Calculated properties

Within HSE06 on r2SCAN geometries, an O atom (bonded to 1 In, 1 Ga and 1 Zn at 1.87 to 2.11 Å) in amorphous InGaZnO4 (cooled at 270 K/ps) (defect-free, quenched sample 5) (remark: such values missed their lab check; a learned potential made the glass) is found to have a ¹⁷O quadrupole coupling constant (C_Q) of 6.51 MHz.